Computed values

orthorhombic Fr1 Ga1 P1 in Immm, (100) slab, d_slab = 7.7 Å by HSE => calculated lowest direct band-gap energy E_dir 0.581 eV